bixbyite In2O3 (Ia-3), P on O's site, charge +5, P relaxed off the site, like an interstitial beside a vacancy
functional: r2SCAN
remark: rough, as an atom is too loosely held to be harmonic
P–O stretching force constant for the nearest O among the neighbors of P and of its initial site: 28.4 eV/Å²
P–O bond-stretching force constant k (2nd–3rd closest O among the neighbours of P and of its original site): 24.8 eV/Å²
P–In stretching force constant for the nearest In among the neighbors of P and of its initial site: 7.1 eV/Å²
P–In bond-stretching force constant k (2nd closest In among the neighbours of P and of its original site): 3.6 eV/Å²
P–In stretching force constant for the 3rd nearest In among the neighbors of P and of its initial site: 3.6 eV/Å²
P–In stretching force constant for the 4th nearest In among the neighbors of P and of its initial site: 0.8 eV/Å²